Calculated properties

When the surface reaction HCHO_ads → CH2_ads + O_ads on Rh(111) with 9.9 × 10¹⁴ cm⁻² of preadsorbed CO (slab area 1.01 × 10⁻¹⁴ cm² per cell) is calculated with r2SCAN+rVV10//rev-vdW-DF2 (remark: not checked against measurements; the slab's lower magnetic state isn't used), the reaction energy at infinite separation of the adsorbed species is 0.22 eV.
We ran RPBE//rev-vdW-DF2 on the reaction (MeCp)* + O* → cyclo[C(CH2)CHCHCHCH]* + OH* on Ir(100) (remark: not checked against measurements) and found that its reaction energy at infinite separation of the adsorbed species is -0.37 eV.